| crystal | system | theory | result |
|---|---|---|---|
| gaseous C6H5F | name: fluorobenzene | ωB97X-D3(BJ) | bond length between C and F 1.349 Å; minimum C-C bond length 1.383 Å; longest C–C bond 1.389 Å; bond length between C and H 1.083 Å |
| gaseous CF3OO⁻ | singlet, anion of: trifluoromethylperoxyl radical | ωB97X-D3(BJ) | bond length between C and F 1.365 Å; bond length between C and O 1.300 Å; O–O interatomic distance 1.479 Å |
| gaseous CF3C≡CF⁻ | doublet, anion of: tetrafluoropropyne | ωB97X-D3(BJ) | bond length between C and F 1.379 Å; minimum C-C bond length 1.291 Å; longest C–C bond 1.454 Å |
| gaseous CF3CH2I | name: 1,1,1-trifluoro-2-iodoethane | ωB97X-D3(BJ) | bond length between C and F 1.349 Å; C–C interatomic distance 1.512 Å; bond length between C and H 1.087 Å; bond length between C and I 2.112 Å |
| gaseous C2F2 | name: difluoroacetylene | ωB97X-D3(BJ) | bond length between C and F 1.286 Å; C–C interatomic distance 1.183 Å |
| gaseous CF3O | name: trifluoromethoxy radical | ωB97X-D3(BJ) | bond length between C and F 1.334 Å; C-O internuclear distance 1.359 Å |
| gaseous CF3O⁻ | singlet, anion of: trifluoromethoxy radical | ωB97X-D3(BJ) | bond length between C and F 1.427 Å; C-O internuclear distance 1.219 Å |
| gaseous PhCF3⁺ | doublet, cation of: trifluoromethylbenzene | ωB97X-D3(BJ) | bond length between C and F 1.339 Å; minimum C-C bond length 1.368 Å; longest C–C bond 1.526 Å; bond length between C and H 1.093 Å |
| gaseous CF3SO3H⁺ | doublet, cation of: trifluoromethanesulfonic acid | ωB97X-D3(BJ) | bond length between C and F 1.276 Å; C-S internuclear distance 2.316 Å; minimum S-O bond length 1.411 Å; max. S-O bond distance 1.545 Å; bond length between O and H 0.979 Å |
| gaseous CH2FCN⁺ | doublet, cation of: fluoroacetonitrile | ωB97X-D3(BJ) | bond length between C and F 1.323 Å; bond length between C and H 1.126 Å; C–C interatomic distance 1.425 Å; bond length between C and N 1.193 Å |
| gaseous Htfac | name: trifluoroacetylacetone (enol) | ωB97X-D3(BJ) | bond length between C and F 1.343 Å; minimum C-C bond length 1.358 Å; longest C–C bond 1.526 Å; minimum C-O bond length 1.237 Å; max. C-O bond distance 1.319 Å; bond length between O and H 1.006 Å |